Computed values

In2IrO6 (No. 136) by r2SCAN => widest phonon gap 15 cm-1
CoFeS4 (No. 10) by r²SCAN + spin-orbit coupling => magnetic anisotropy constant 0.098 MJ/m³, magnetic anisotropy energy 0.051 meV per magnetic atom
CdCN2 (cadmium carbodiimide) (No. 166), native Cd interstitial by r²SCAN with HSE06 band edges (remark: further charges may be stable) => classical barrier to nonradiative capture (electron capture at charge +2) 0.21 eV
Sr2Rh3Ir2B4 (Fmmm), 193Ir Mössbauer spectrum by r2SCAN => quadrupole splitting (Ir) 4.96 mm/s, field gradient Vzz (Ir) 32.0 ×10²¹ V/m², field gradient's asymmetry (Ir) 0.18
CdGaON (No. 29), O-on-N antisite defect, Δμ from equilibrium with the host's decomposition products by r²SCAN with HSE06 band edges (remark: further charges may be stable; Its formation energy is below zero at every Fermi level, so either the crystal takes up this defect in bulk, or a competing phase that would limit it isn't listed) => formation energy with Fermi level in mid gap -1.12 eV
Hf2IrAu3 (No. 99), 193Ir Mössbauer parameters by r2SCAN => quadrupole splitting (Ir) -3.83 mm/s, field gradient Vzz (Ir) -24.9 ×10²¹ V/m², field gradient's asymmetry (Ir) 0.00
SrCo12B6 (R-3m) by r²SCAN + spin-orbit coupling => magnetic anisotropy constant 0.30 MJ/m³, magnetic anisotropy energy 0.029 meV per magnetic atom, magnetic anisotropy field 1.2 T, magnetic hardness parameter 0.96, bound on the energy product 81 kJ/m³
Sc3FePd2 (P4/mmm) by r2SCAN => magnon bandwidth 708 meV, spin wave stiffness 1820 meV Å², exchange stiffness 8.5 pJ/m
Sr6Y2Al4O15 (C2), holes by HSE06 + spin-orbit coupling (remark: The holes are so heavy that they may hop rather than move in bands, which the calculation assumes) => highest power factor over relaxation time (300 K) 5.0 ×10¹⁰ W/(m K² s), highest power factor over relaxation time (600 K) 6.1 ×10¹⁰ W/(m K² s), highest power factor over relaxation time (900 K) 6.5 ×10¹⁰ W/(m K² s)
Y6AuTe2 (No. 62) by r²SCAN+rVV10 => universal anisotropy index 0.48
Y3ScO6 (No. 206), Sc-on-Y antisite defect, at the defect's most favorable μ limit by r²SCAN with HSE06 band edges => formation energy with Fermi level in mid gap 0.17 eV
A15 V3Si (Pm-3n) by r2SCAN => colour CIELAB (C*) 1
Fe2Rh4Ir3 (C2/m) by r2SCAN => field gradient's asymmetry (Fe) 0.43
Fe2Co (Cmmm) by r²SCAN + spin-orbit coupling => magnetic anisotropy constant 0.065 MJ/m³, magnetic anisotropy energy 0.0047 meV per magnetic atom, magnetic anisotropy field 0.067 T, magnetic hardness parameter 0.12, bound on the energy product 127 kJ/m³
BaLaCuSe3 (No. 63) by r²SCAN + spin-orbit coupling => undoped Seebeck coefficient (600 K) -536 μV/K
MnTaVO6 (No. 163) by r²SCAN + spin-orbit coupling => orbital moments (spins along [1 −1 0], Mn) -0.003 μB
ZnSiSb2 (No. 122), Tm dopant on a Zn site by r²SCAN+rVV10 with HSE06 band edges (remark: 4f levels left out) => transition level below conduction band (+1/0) 0.49 eV
Y2NpPuO8 (No. 47) by r²SCAN shifted to the HSE06 gap => direct absorption at 589 nm 45 per μm
AuGaSe2 (No. 5) by r²SCAN+rVV10 => field gradient Vzz (Au) -39.8 ×10²¹ V/m², field gradient's asymmetry (Au) 0.60, quadrupole coupling size (Au) 526 MHz, highest NQR line (Au) 278 MHz
BaFeIrP2 (I-4m2) by r²SCAN + spin-orbit coupling => magnetic anisotropy constant 5.14 MJ/m³, magnetic anisotropy energy 3.1 meV per magnetic atom
SrMgAuZn2 (No. 44) by r2SCAN => field gradient Vzz (Au) -15.7 ×10²¹ V/m², field gradient's asymmetry (Au) 0.72, quadrupole coupling size (Au) 208 MHz, highest NQR line (Au) 113 MHz
ScTaFeRu (P4mm) by r2SCAN => mean spins by Hirshfeld partitioning (Fe) 1.01 μB
Ba3Bi2(PO4)4 (No. 15), La dopant on a Ba site, Wyck. 4e, frac. coords 0 0.05 0.25, defect's lowest-energy growth limit by r²SCAN with HSE06 band edges => formation energy with Fermi level in mid gap -0.01 eV
CaPtBi (No. 62) by r2SCAN => field gradient Vzz (Pt) 8.04 ×10²¹ V/m², field gradient's asymmetry (Pt) 0.22